Computed values

RhTaO4 (I41md) by PBEsol+DMFT → largest lasting moment of a d shell in the paramagnet 0.046 μB
KNbS$_3$ (R$\bar{3}$) by PBEsol → bulk modulus 27 GPa
Mg2SiGeO6 (C2/m) by PET-MAD-S 1.6 (machine-learned potential) → volume 9 Å³ per atom
V2Al3 (C2/m) by r2SCAN → density of states within about 0.2 eV of the Fermi level 0.341 states/eV per atom
Co2Pt8ZnCd (I4/mmm) by PBEsol+SOC → density of states within about 0.4 eV of the Fermi level 0.870 states/eV per atom, largest spin moment on one atom 1.945 μB, largest orbital moment on one atom, in size 0.062 μB
K$_2$SeCl$_4$ (I4/mmm) by PBE0 → elastic constant C33 21.09 GPa, elastic constant C44 4.41 GPa, Poisson's ratio (Hill average) 0.273, longitudinal speed of sound in a polycrystal 2.947 km/s, transverse speed of sound in a polycrystal 1.647 km/s, elastic Debye temperature 173.3 K
CoAlGe (P4/nmm), -1% biaxial strain in the (110) plane by HSE06 → volume 14 Å³ per atom
Sr$_2$AgAuO$_4$ (C2/m), +1% biaxial strain in the (100) plane, other dimensions held by PBEsol → lowest optical phonon at the zone centre (negative if imaginary) 58.83 cm⁻¹
MgPtZn (Amm2) by BLYP → volume 16 Å³ per atom
SrCd$_3$C$_4$N$_8$ (R$\bar{3}$m) by PBEsol (remark: doubtful: two programs disagree under PBEsol) → mean lattice thermal conductivity at 300 K 3.360 W/(m K), lattice thermal conductivity along the c axis at 300 K 4.039 W/(m K), mean lattice thermal conductivity at 300 K with a single isotope of each element 3.370 W/(m K)
CdGa2O4 (P-42m), +2.4% biaxial strain in the (001) plane by r2SCAN → volume 14 Å³ per atom
WNb$_2$CN$_2$ (Amm2) by r2SCAN → volume 11 Å³ per atom
Pd$_5$Ge (C2/m) by vdW-DF3-opt1 → theoretical band gap 0.0 eV
Ge2Sn4Se5Te (P3m1), -1% biaxial strain in the (11-20) plane by N12 → lowest optical phonon at the zone centre (negative if imaginary) 28.07 cm⁻¹
SrCa$_3$Pt (Pm$\bar{3}$m) by BEEF-vdW → Poisson's ratio (Hill average) 0.253, longitudinal speed of sound in a polycrystal 3.644 km/s, transverse speed of sound in a polycrystal 2.096 km/s, elastic Debye temperature 205.2 K
Mg$_3$Hf$_2$ZrNi$_6$ (Immm) by HISS → density of states within about 0.4 eV of the Fermi level 0.494 states/eV per atom, energy of mixing from MgZrNi2 and MgHfNi2 in the Fm-3m structure 0.425 meV/atom